Computed values

Li₂TlMnCl₆ in P-1 | r2SCAN+U+rVV10 | VBM-referenced center of mass of the occupied Cl 3p partial DOS: -2.48 eV
Ti₂MnAl₃ in P6₃/mmc | r2SCAN | d ln M/d ln V: 1.31 | bulk modulus: 114 GPa
CuNbF6 in Fm-3m | r2SCAN | mean net atomic charge of Cu from Bader analysis: 1.02 e | mean net atomic charge of Nb from Bader analysis: 3.09 e | mean net atomic charge of F from Bader analysis: -0.69 e
Hf₅Co₂Te₂ in Cmcm | r2SCAN | formation energy: -0.5 eV/atom